DFT results

MgCdAs8 (space group P-1), (1-11) surface by r2SCAN+rVV10 → work function Φ 5.13 eV